At the HSE06+D3(BJ) level, C$_{8}$H$_{7}$BrO$_{2}$ (space group P$\bar{1}$, no. 2) (under an applied pressure of 2 GPa) (remark: doubtful) shows a hole mass (harmonic mean over directions) of 2.286 m_e.

At the HSE06 hybrid DFT level, ZrPt2 (space group Immm) shows an energy of formation of -1.18 eV per atom.

At the PET-MAD-S 1.6 (machine-learned potential) level, SrCaIrRh3 (space group R3m) (+1% biaxial strain in the (11-20) plane) shows a volume of 18.6 Å³ per atom.

According to GW (G0W0 from r2SCAN), Al$_{5}$As$_{4}$Bi (space group I$\bar{4}$, no. 82) has a calculated smallest direct gap of 2.336 eV.

At the DFT (PBEsol) level, Mn$_{7}$Co (space group I4/mmm, no. 139) shows an energy of formation of -0.03 eV per atom.

According to r2SCAN+SOC, Ca2TeF2 (space group P-3m1) (-1.5% biaxial strain in the (11-20) plane, other dimensions held) has a mean electron mass of 0.56 electron masses.

According to r2SCAN meta-GGA, Tl$_{2}$ZnF$_{4}$ (space group I4/mmm, no. 139) ((001) in-plane biaxial strain of -2%) has a median energy of the optical transitions of 7.741 eV, an energy relative to the unstrained cell of 4.514 meV/atom and a mean in-plane stress, positive in tension of -2.011 GPa.

At the DFT (PBEsol) level, ordered Sn$_{0.5}$GeSi$_{1.5}$N$_{4}$ (space group Pm, no. 6) shows a volume of 12.0 Å³ per atom.

At the r2SCAN+D3(BJ) level, CdSnO2 (space group Pmm2) (at 4 GPa) shows a volume of 15.6 Å³ per atom.

At the r2SCAN+D3(BJ) level, NiNb2S4Se2 (space group C2/m) shows a density of states within about 0.2 eV of the Fermi level of 0.175 states/eV per atom.

According to Stillinger-Weber (force field), Cd5ZnS5Se (space group Cm) has a volume of 24.4 Å³ per atom.

At the HSEsol level, a 2D sheet of GaB$_{3}$N$_{2}$P$_{2}$ (uniaxial strain of +2% in the sheet plane, transverse to the shortest primitive vector, no Poisson relaxation) shows a calculated band gap of 2.54 eV.